Calculations on ZrTaC2 (space group R-3m) (1/1 superlattice) with LDA yield an atomic volume of 11.5 Å³ per atom.